Task: estimate the r2SCAN+rVV10 result for AgAu2I3 (P-42_1m, No. 113).
Answer: magnetization M 0.00 μB/atom

Task: estimate the GGA-PBE result for K3Br3F10 (Cmmm, No. 65).
Answer: magnetization M 0.00 μB/atom

Task: estimate the r²SCAN result for KPbF3 (P2_13, No. 198).
Answer: magnetization M 0.00 μB/atom

Q: What does r²SCAN give for GdAu2In (Fm-3m) (remark: the magnetic order is undecided)?
A: The magnetization M is 0.00 μB/atom.

Q: What does r2SCAN+rVV10 give for RbNaTe (P4/nmm)?
A: The magnetization M is 0.00 μB/atom.

Task: estimate the r2SCAN+U+rVV10 result for VTcBr6 (P31m).
Answer: magnetization M 0.00 μB/atom

Task: estimate the r2SCAN+U result for SrBiO3 (R-3).
Answer: magnetization M 0.00 μB/atom

Q: What does r2SCAN+rVV10 give for TlMn3AlO8 (R-3m, No. 166) (remark: the magnetic order is undecided)?
A: The magnetization M is 0.69 μB/atom.

Q: What does r²SCAN give for LaNiGa (Pnma)?
A: The magnetization M is 0.00 μB/atom.

Q: What does r²SCAN give for Cd3Fe(SO4)4 (Pm, No. 6) (remark: the magnetic order is undecided)?
A: The magnetization M is 0.17 μB/atom.

Task: estimate the r2SCAN+U result for SrCdMn2O6 (Pmn2_1, No. 31).
Answer: magnetization M 0.00 μB/atom

Task: estimate the r²SCAN result for CsRh3SnS2 (R-3m, No. 166).
Answer: magnetization M 0.00 μB/atom